Simulation summary

Formula	Symmetry	Theory	Result
Ho5Ni2In4	Pbam	r²SCAN	Ho 5d projected DOS at the Fermi level (states/eV per Ho atom) 0.75; Ni 3d projected DOS at the Fermi level (states/eV per Ni atom) 0.28; In 5s projected DOS at the Fermi level (states/eV per In atom) 0.031; In 5p projected DOS at the Fermi level (states/eV per In atom) 0.37
HfZr9In2	P4/mmm	r²SCAN	Hf 5d projected DOS at the Fermi level (states/eV per Hf atom) 0.66; Zr 4d projected DOS at the Fermi level (states/eV per Zr atom) 0.86; In 5s projected DOS at the Fermi level (states/eV per In atom) 0.030; In 5p projected DOS at the Fermi level (states/eV per In atom) 0.30
NiNSe	P2_1/c	r2SCAN+rVV10	Ni 3d projected DOS at the Fermi level (states/eV per Ni atom) 0.71; N 2p projected DOS at the Fermi level (states/eV per N atom) 0.011; Se 4p projected DOS at the Fermi level (states/eV per Se atom) 0.46
La5BiSe4	Immm	r2SCAN+rVV10	La 5d projected DOS at the Fermi level (states/eV per La atom) 0.80; La 4f projected DOS at the Fermi level (states/eV per La atom) 0.19; Bi 6s projected DOS at the Fermi level (states/eV per Bi atom) 0.004; Bi 6p projected DOS at the Fermi level (states/eV per Bi atom) 0.12; Se 4p projected DOS at the Fermi level (states/eV per Se atom) 0.062
SrLa2Ru	R3m	r²SCAN	Sr 4d projected DOS at the Fermi level (states/eV per Sr atom) 0.58; La 5d projected DOS at the Fermi level (states/eV per La atom) 0.45; La 4f projected DOS at the Fermi level (states/eV per La atom) 0.030; Ru 4d projected DOS at the Fermi level (states/eV per Ru atom) 0.12
Y3Mg3RhPd2	P-62m	r²SCAN	Y 4d projected DOS at the Fermi level (states/eV per Y atom) 0.93; Rh 4d projected DOS at the Fermi level (states/eV per Rh atom) 0.30; Pd 4d projected DOS at the Fermi level (states/eV per Pd atom) 0.10
Y8Ge3CTe4	R-3m	r2SCAN+rVV10	Y 4d projected DOS at the Fermi level (states/eV per Y atom) 0.091; Ge 4s projected DOS at the Fermi level (states/eV per Ge atom) 0.00; Ge 4p projected DOS at the Fermi level (states/eV per Ge atom) 0.094; C 2p projected DOS at the Fermi level (states/eV per C atom) 0.029; Te 5s projected DOS at the Fermi level (states/eV per Te atom) 0.00; Te 5p projected DOS at the Fermi level (states/eV per Te atom) 0.044
YbGa4	C2/m	r²SCAN	Yb 5d projected DOS at the Fermi level (states/eV per Yb atom) 0.15; Yb 4f projected DOS at the Fermi level (states/eV per Yb atom) 0.29; Ga 4s projected DOS at the Fermi level (states/eV per Ga atom) 0.050; Ga 4p projected DOS at the Fermi level (states/eV per Ga atom) 0.12